DFT results

* monoclinic ZrO2 in P21/c, As on O's site, threefold O site, charge +5, As relaxed off the site, like an interstitial beside a vacancy, no free-carrier scattering, averaged over directions: HSE06 (partly with r2SCAN force constants) + T-matrix and Boltzmann transport (remark: the same calculation in r2SCAN missed its lab check on dopants that give free carriers; the defect's scattering is probably a little low; the host's anharmonic force constants fit less well than usual) lattice thermal conductivity at 300 K (1e17 defects/cm³) 10.6 W/(m K), lattice thermal conductivity at 300 K (1e18 defects/cm³) 10.5 W/(m K), lattice thermal conductivity at 300 K (1e19 defects/cm³) 9.96 W/(m K), lattice thermal conductivity at 300 K (1e20 defects/cm³) 7.19 W/(m K), lattice thermal conductivity at 300 K (1e21 defects/cm³) 3.38 W/(m K)
* zinc monoselenide (ZnSe), Se-site C, charge -2, no free-carrier scattering, 1e20 defects/cm³: r2SCAN + T-matrix and Boltzmann transport (remark: this method missed its lab check on dopants that give free carriers; the defect's scattering is probably a little low) lattice thermal conductivity at 300 K (with only the defect's force-constant change) 14.1 W/(m K)
* c-boron nitride, interstitial Ti atom, neutral: HSE06 (partly with r2SCAN force constants) + T-matrix and Boltzmann transport (remark: the same calculation in r2SCAN missed its lab check; from a small supercell, whose images affect the defect strongly) lattice thermal conductivity at 300 K (1e17 defects/cm³) 900 W/(m K), lattice thermal conductivity at 300 K (1e18 defects/cm³) 863 W/(m K), lattice thermal conductivity at 300 K (1e19 defects/cm³) 656 W/(m K), lattice thermal conductivity at 300 K (1e20 defects/cm³) 294 W/(m K), lattice thermal conductivity at 300 K (1e21 defects/cm³) 98.6 W/(m K)
* IGZO (ZnInGaO4) in R3m, Ga-site Ce, ordered model, charge +1, no free-carrier scattering, 1e20 defects/cm³, averaged over directions: PBEsol (partly with r2SCAN force constants) + T-matrix and Boltzmann transport (remark: the same calculation in r2SCAN missed its lab check on dopants that give free carriers; the real, disordered material conducts heat much less well) lattice thermal conductivity at 300 K (with only the defect's mass change) 21.3 W/(m K)
* zinc telluride (ZnTe), Te-site Sb, charge -1, no free-carrier scattering, 1e20 defects/cm³: HSE06 (partly with r2SCAN force constants) + T-matrix and Boltzmann transport (remark: the same calculation in r2SCAN missed its lab check on dopants that give free carriers; the defect's scattering is probably a little low; the change in the bonds probably reaches beyond the atoms calculated) lattice thermal conductivity at 300 K (free paths limited by boundaries to 20 nm) 2.81 W/(m K), lattice thermal conductivity at 300 K (free paths limited by boundaries to 100 nm) 6.03 W/(m K), lattice thermal conductivity at 300 K (free paths limited by boundaries to 1000 nm) 11.9 W/(m K)
* zinc-blende boron monophosphide in F-43m, B-site La, charge +1, 1 unpaired electron, La relaxed off the site, no free-carrier scattering: HSE06 (partly with r2SCAN force constants) + T-matrix and Boltzmann transport (remark: the same calculation in r2SCAN missed its lab check on dopants that give free carriers; leaves out scattering by the defect's spin or reorientation; rough, as its electronic state depends on the k-points) lattice thermal conductivity at 300 K (1e17 defects/cm³) 527 W/(m K), lattice thermal conductivity at 300 K (1e18 defects/cm³) 474 W/(m K), lattice thermal conductivity at 300 K (1e19 defects/cm³) 297 W/(m K), lattice thermal conductivity at 300 K (1e20 defects/cm³) 92.5 W/(m K)
* germanium (Ge), Ir on a lattice site, neutral, 1 unpaired electron: r2SCAN + T-matrix and Boltzmann transport (remark: this method missed its lab check; leaves out scattering by the defect's spin or reorientation) lattice thermal conductivity at 300 K (1e17 defects/cm³) 60.2 W/(m K), lattice thermal conductivity at 300 K (1e18 defects/cm³) 58.6 W/(m K), lattice thermal conductivity at 300 K (1e19 defects/cm³) 50.0 W/(m K), lattice thermal conductivity at 300 K (1e20 defects/cm³) 29.5 W/(m K), lattice thermal conductivity at 300 K (1e21 defects/cm³) 10.8 W/(m K)
* alpha-gallium sesquioxide, Ga-site Fe, charge +2, 3 unpaired electrons, no free-carrier scattering, 1e20 defects/cm³, averaged over directions: r2SCAN + T-matrix and Boltzmann transport (remark: this method missed its lab check on dopants that give free carriers; the defect's scattering is probably a little low; leaves out scattering by the defect's spin or reorientation) lattice thermal conductivity at 300 K (with only the defect's force-constant change) 14.8 W/(m K)
* magnesium monoxide (MgO), Mg-site Pd, neutral, 2 unpaired electrons, 1e20 defects/cm³: HSE06 (partly with r2SCAN force constants) + T-matrix and Boltzmann transport (remark: the same calculation in r2SCAN missed its lab check; leaves out scattering by the defect's spin or reorientation) lattice thermal conductivity at 300 K (with only the defect's mass change) 44.8 W/(m K), lattice thermal conductivity at 300 K (with only the defect's force-constant change) 50.8 W/(m K)
* zinc-blende GeSi, interstitial P atom, ordered model, charge -1, no free-carrier scattering: r2SCAN + T-matrix and Boltzmann transport (remark: this method missed its lab check on dopants that give free carriers; rough, as it's largely extrapolated to long waves; the real, disordered material conducts heat much less well) lattice thermal conductivity at 300 K (1e21 defects/cm³) 8.33 W/(m K)
* aluminium nitride (AlN), interstitial Au atom, charge +1, no free-carrier scattering, averaged over directions: PBEsol (partly with r2SCAN force constants) + T-matrix and Boltzmann transport (remark: the same calculation in r2SCAN missed its lab check on dopants that give free carriers; the defect's scattering is probably a little low; rough, as it's largely extrapolated to long waves; rough, as an atom is too loosely held to be harmonic) lattice thermal conductivity at 300 K (1e21 defects/cm³) 14.6 W/(m K)
* indium mononitride (InN), N-site As, neutral, 1e20 defects/cm³: HSE06 (partly with r2SCAN force constants) + T-matrix and Boltzmann transport (remark: the same calculation in r2SCAN missed its lab check) lattice thermal conductivity at 300 K (perpendicular to c) 61.8 W/(m K), lattice thermal conductivity at 300 K (along c) 65.5 W/(m K)